Q: What does PBE+U give for EuZnF4 in Cmcm?
A: The volume is 15.1 Å³ per atom.

Task: estimate the rev-vdW-DF2 result for TaTiRu₂Co₂ in Imm2 (-4.5% biaxial strain in (010), no Poisson relaxation).
Answer: density of states within about 0.2 eV of the Fermi level 1.111 states/eV per atom, energy relative to the unstrained cell 110.5 meV/atom and mean in-plane stress, positive in tension -31.92 GPa

Task: estimate the EAM (force field) result for NiPt in Imm2.
Answer: volume 12.6 Å³ per atom

Task: estimate the GW (G₀W₀@PBE) result for Sc2O2S in I4/mmm.
Answer: calculated band gap 3.29 eV